formula  symmetry  case  functional  remark  result
W  Im$\bar{3}$m  ordered alloy with Pd substituting for 1 of 16 W atoms, neutral W$_{15}$Pd supercell, space group Pm-3m, uniaxial tension along [100], transverse stresses relaxed  r2SCAN  -  strain energy (at 1% tensile strain) 1.7 meV/atom; strain energy (at 2.5% tensile strain) 10.4 meV/atom; strain energy (at 5% tensile strain) 38.7 meV/atom; strain energy (at 7.5% tensile strain) 80.4 meV/atom; strain energy (at 10% tensile strain) 130.7 meV/atom; strain energy (at 12.5% tensile strain) 184.6 meV/atom
Ge  Fd$\bar{3}$m  ordered alloy with C substituting for 1 of 16 Ge atoms, F$\bar{4}$3m Ge$_{15}$C cell, zero net charge, (111)[11$\bar{2}$] shear deformation with all other strains free to relax  r2SCAN  -  strain energy (at 1.4% shear strain) 0.6 meV/atom; strain energy (at 3.5% shear strain) 3.7 meV/atom; strain energy (at 7% shear strain) 14.2 meV/atom; strain energy (at 10.5% shear strain) 30.8 meV/atom; strain energy (at 14% shear strain) 52.4 meV/atom; strain energy (at 17.5% shear strain) 77.7 meV/atom
Rh  Fm-3m  in shear on (001) along [110], other stresses relaxed  r2SCAN  -  strain energy (at 1.4% shear strain) 1.7 meV/atom; strain energy (at 3.5% shear strain) 10.3 meV/atom; strain energy (at 7% shear strain) 40.4 meV/atom; strain energy (at 10.5% shear strain) 87.8 meV/atom
cubic ZnTe  F$\bar{4}$3m  under uniaxial tension along [100], all other stress components relaxed  r2SCAN  past the first instability in r2SCAN  strain energy (at 30% tensile strain) 374.4 meV/atom; strain energy (at 32.5% tensile strain) 434.0 meV/atom; strain energy (at 35% tensile strain) 496.2 meV/atom; strain energy (at 37.5% tensile strain) 560.4 meV/atom; strain energy (at 40% tensile strain) 625.8 meV/atom; strain energy (at 42.5% tensile strain) 691.2 meV/atom
Cu  Fm$\bar{3}$m  ordered alloy with Bi substituting for 1 of 16 Cu atoms, neutral Cu$_{15}$Bi cell of space group Im-3m, uniaxial tension along [110], other stress components relaxed  r2SCAN  -  strain energy (at 1% tensile strain) 0.4 meV/atom; strain energy (at 2.5% tensile strain) 2.3 meV/atom; strain energy (at 5% tensile strain) 7.6 meV/atom; strain energy (at 6.2% tensile strain) 10.8 meV/atom; strain energy (at 6.9% tensile strain) 12.4 meV/atom; strain energy (at 7.5% tensile strain) 13.9 meV/atom
hexagonal Ti$_2$AlN  P6$_3$/mmc  MAX structure, stretched along [2$\bar{1}$$\bar{1}$0] with every other stress component held at zero  r2SCAN  past the first instability in r2SCAN  strain energy (at 20% tensile strain) 308.4 meV/atom; strain energy (at 22.5% tensile strain) 371.1 meV/atom; strain energy (at 25% tensile strain) 435.1 meV/atom; strain energy (at 26.2% tensile strain) 466.8 meV/atom
MgAl2O4  Fd-3m  spinel structure, in tension along [100], other stresses relaxed  r2SCAN  -  strain energy (at 1% tensile strain) 0.5 meV/atom; strain energy (at 2.5% tensile strain) 3.2 meV/atom; strain energy (at 5% tensile strain) 12.9 meV/atom; strain energy (at 7.5% tensile strain) 28.8 meV/atom; strain energy (at 10% tensile strain) 50.5 meV/atom; strain energy (at 12.5% tensile strain) 76.9 meV/atom
tetragonal Pt$_2$Si  I4/mmm  (011)[100] shear loading, all other σ$_{ij}$ = 0  r2SCAN  -  strain energy (at 8.3% shear strain) 36.3 meV/atom
tetragonal SiO$_2$  P4$_1$2$_1$2  low cristobalite, [001] uniaxial tensile loading, transverse and shear stresses relaxed  r2SCAN  past the first instability in r2SCAN  strain energy (at 45% tensile strain) 762.0 meV/atom; strain energy (at 47.5% tensile strain) 869.2 meV/atom; strain energy (at 50% tensile strain) 982.7 meV/atom; strain energy (at 51.2% tensile strain) 1041.7 meV/atom
PtAl2  Fm-3m  fluorite-type structure, in compression along [110], other stresses relaxed  r2SCAN  -  strain energy (at 0.8% compressive strain) 0.4 meV/atom; strain energy (at 2% compressive strain) 2.5 meV/atom; strain energy (at 4% compressive strain) 8.8 meV/atom; strain energy (at 5% compressive strain) 12.7 meV/atom
cubic BaF$_2$  Fm$\bar{3}$m  fluorite, sheared on the (001) plane in the [110] direction, all other stresses relaxed to zero  r2SCAN  -  strain energy (at 21% shear strain) 66.9 meV/atom
orthorhombic P  Cmce  black-phosphorus type, lattice parameters a < c < b, tensile strain along [001] with other stresses relaxed  r2SCAN+rVV10  -  strain energy (at 15% tensile strain) 62.0 meV/atom; strain energy (at 17.5% tensile strain) 81.7 meV/atom; strain energy (at 20% tensile strain) 103.1 meV/atom; strain energy (at 22.5% tensile strain) 126.0 meV/atom; strain energy (at 25% tensile strain) 149.8 meV/atom; strain energy (at 27.5% tensile strain) 173.8 meV/atom
ZrO2  P21/c  baddeleyite structure, axes a < b < c, β = 99°, in tension along [010], other stresses relaxed  r2SCAN  -  strain energy (at 11.2% tensile strain) 111.8 meV/atom; strain energy (at 11.6% tensile strain) 117.2 meV/atom; strain energy (at 11.9% tensile strain) 122.4 meV/atom
ZnO  P63mc  wurtzite structure, in compression along [0001], other stresses relaxed  r2SCAN  -  strain energy (at 10% compressive strain) 39.7 meV/atom; strain energy (at 12% compressive strain) 50.7 meV/atom
NiSi2  Fm-3m  fluorite-type structure, in tension along [110], other stresses relaxed  r2SCAN  past the first instability in r2SCAN  strain energy (at 17.5% tensile strain) 149.7 meV/atom; strain energy (at 20% tensile strain) 190.3 meV/atom; strain energy (at 22.5% tensile strain) 232.7 meV/atom; strain energy (at 25% tensile strain) 275.1 meV/atom; strain energy (at 27.5% tensile strain) 312.8 meV/atom
orthorhombic Ag$_3$Sn  Pmmn  D0a, b < c < a, (010)[100] shear, other stress components relaxed  r2SCAN  -  strain energy (at 12.1% shear strain) 24.0 meV/atom; strain energy (at 14% shear strain) 29.9 meV/atom; strain energy (at 17.5% shear strain) 40.2 meV/atom